First-principles data

intermetallic Mg₂In₆Bi (space group C2/m) by r2SCAN → elastic constant (C11) 55.5 GPa, elastic constant (C12) 40.7 GPa, elastic constant (C13) 32.8 GPa, elastic constant (C22) 45.0 GPa, elastic constant (C23) 47.3 GPa, elastic constant (C33) 46.7 GPa
MoPd4Pt (space group P2/m) by r2SCAN → elastic constant (C44) 60.8 GPa, elastic constant (C55) 68.0 GPa, elastic constant (C66) 82.6 GPa, elastic constant (C15) 28.9 GPa, elastic constant (C25) -28.2 GPa, elastic constant (C35) 0.3 GPa
Mn3Fe2W(PO4)6 (space group P1) by r²SCAN+U → elastic constant (C44) 36.5 GPa, elastic constant (C55) 42.6 GPa, elastic constant (C66) 34.3 GPa, elastic constant (C14) -7.9 GPa, elastic constant (C15) 10.0 GPa, elastic constant (C16) 0.5 GPa
Ti2TaV2B6 (space group Cmmm) by r2SCAN → elastic constant (C44) 224 GPa, elastic constant (C55) 284 GPa, elastic constant (C66) 217 GPa
ZrPd2Zn2 (space group C2/m) by r2SCAN → elastic constant (C44) 51.5 GPa, elastic constant (C55) 38.9 GPa, elastic constant (C66) 32.9 GPa, elastic constant (C15) -25.1 GPa, elastic constant (C25) 6.5 GPa, elastic constant (C35) 33.6 GPa
CsTaB₂O₆ (space group Pmn2₁) by r2SCAN → elastic constant (C44) 6.0 GPa, elastic constant (C55) 97.2 GPa, elastic constant (C66) 11.1 GPa
CaVP₂O₇ (space group P-1) by r²SCAN+U → elastic constant (C45) -9.8 GPa, elastic constant (C46) 0.5 GPa, elastic constant (C56) 4.7 GPa
intermetallic SrCa₃Cu (space group P2₁/m) by r2SCAN → elastic constant (C44) 4.4 GPa, elastic constant (C55) 10.5 GPa, elastic constant (C66) 13.6 GPa, elastic constant (C15) 1.7 GPa, elastic constant (C25) 2.2 GPa, elastic constant (C35) 1.2 GPa
K₂S₂O₇ (space group C2/c) by r2SCAN → elastic constant (C11) 51.5 GPa, elastic constant (C12) 15.3 GPa, elastic constant (C13) 13.0 GPa, elastic constant (C22) 55.6 GPa, elastic constant (C23) 16.0 GPa, elastic constant (C33) 57.5 GPa
intermetallic LaAg₄In₈ (space group I4/mmm) by r2SCAN → elastic constant (C11) 93.9 GPa, elastic constant (C12) 58.5 GPa, elastic constant (C13) 48.1 GPa, elastic constant (C33) 84.8 GPa, elastic constant (C44) 15.1 GPa, elastic constant (C66) 23.2 GPa
intermetallic Sr₂IrSn₂ (space group C2/m) by r2SCAN → elastic constant (C46) 5.9 GPa
MgNiF6 (space group R-3) by r²SCAN+U → elastic constant (C15) -9.8 GPa
scandium hafnium zirconium nitride (ScHfZr₂N₄) (space group P2/m) by r2SCAN → elastic constant (C44) 190 GPa, elastic constant (C55) 189 GPa, elastic constant (C66) 172 GPa, elastic constant (C15) -28.2 GPa, elastic constant (C25) 28.9 GPa, elastic constant (C35) -1.3 GPa
gold oxide (AuO) (space group P2₁/c) by r2SCAN → elastic constant (C46) -9.9 GPa
iron vanadium oxide (FeV₂O₄) (space group I4₁/a) by r²SCAN+U → elastic constant (C16) -1.6 GPa
intermetallic LuNi₄Cd (space group F-43m) by r2SCAN → elastic constant (C11) 237 GPa, elastic constant (C12) 113 GPa, elastic constant (C44) 81.5 GPa